Task: estimate the r²SCAN result for ordered As-for-W substitution (1 per 16 W sites) in W (space group Im-3m) (neutral W15As cell of symmetry Pm-3m, in tension along [100], other stresses relaxed).
Answer: lateral strain ε_lat normal to the plane containing the load axis and [010] at 14.2% longitudinal tensile strain -4.5 %, lateral strain ε_lat normal to the plane containing the load axis and [010] at 15% longitudinal tensile strain -4.8 %, lateral strain ε_lat normal to the plane containing the load axis and [010] at 16.2% longitudinal tensile strain -5.3 % and lateral strain ε_lat normal to the plane containing the load axis and [010] at 17.5% longitudinal tensile strain -5.8 %